DFT results

r2SCAN+rVV10 run on lithium cadmium chloride (Li2CdCl4) (space group C2, no. 5) finished: atomic volume = 21.7 Å³/atom
r2SCAN meta-GGA run on SiO2 (space group Fd-3m) finished: calculated density = 1.97 g/cc, energy above the convex hull of competing phases = 25 meV/atom, E_coh per atom = 6.45 eV atom⁻¹; vs experiment: density 2.2 g/cm³ (β-cristobalite (high), high-temperature phase); SiO2 (α-tridymite): cohesive energy 6.3675 eV per atom (0 K)
DD-r2SCANH with spin-orbit coupling run on cesium silver oxide (CsAgO2) (space group Cmcm, no. 63) finished: smallest vertical gap relative to the band gap E_g, both from DD-r2SCANH = 0.30 eV
r2SCAN meta-GGA run on Si3P2H6 (space group I2_13, no. 199) finished: atomic volume = 22.2 Å³/atom
r2SCAN+rVV10 run on cesium lead fluoride (CsPbF3) (space group Pnma, no. 62) finished: calculated smallest direct band-gap energy E_g,dir = 3.27 eV
r2SCAN meta-GGA run on potassium copper gold fluoride (K2CuAuF6) (space group I4/mmm, no. 139) finished: net magnetic moment μ = 0.00 μ_B/atom
r2SCAN+U fit to orders, mean field run on MnCO3 (space group Pnma), transition: Néel finished: mean-field T_N from exchange constants fitted to magnetic orderings = 45 K
r2SCAN+rVV10 run on GaSbO3 (space group R-3, no. 148) finished: calculated density = 5.43 g/cc, energy above the convex hull of competing phases = 23 meV/atom, E_coh per atom = 4.65 eV atom⁻¹
r2SCAN meta-GGA run on Zn4RbSbAs2 (space group P4/mmm, no. 123) finished: net magnetic moment μ = 0.00 μ_B/atom
r2SCAN+rVV10 run on EuHI (space group P4/nmm, no. 129) finished: E_form = -1.35 eV atom⁻¹
r2SCAN+rVV10 run on thorium selenide (ThSe3) (space group P2_1/m, no. 11) finished: bulk elastic modulus = 32 GPa
GGA-PBE run on vanadium iron aluminum silicide (V3Fe9Al2Si2) (space group P4mm, no. 99) finished: largest atom-resolved magnetic moment = 2.70 Bohr magnetons, net magnetization = 0.31 T, magnitude of the spin polarisation P at the Fermi energy = 61 %, lowest energy among non-FM spin configurations, referenced to FM = 0.0 meV per magnetic atom